formula  space group  theory  plasma energy of the free electrons [eV]
triclinic Mo8 N1 O15  P1̄  r2SCAN, from the optical spectrum  2.24